First-principles data

When the etch step (*O)3SiF + HF(g) + H2O(g) → (*O)2SiF2 + *OH + H2O(g) (HF breaking the Si-O back bond, with H2O as the proton's relay; biaxially strained by +4%) on hydroxylated low-cristobalite SiO2(101) with 4.9 non-geminal silanols per nm² (1.76 nm² supercell) is calculated with r²SCAN+rVV10, the Si-F distance at the transition state (a bond that the reaction forms) is 1.69 Å, the O-H distance at the transition state (a bond that the reaction forms, shorter of two) is 1.01 Å, the O-H distance at the transition state (a bond that the reaction forms, longer of two) is 2.04 Å, the F-H distance at the transition state (a bond that the reaction breaks) is 1.54 Å, the O-H distance at the transition state (a bond that the reaction breaks) is 0.99 Å and the Si-O distance at the transition state (a bond that the reaction breaks) is 1.74 Å.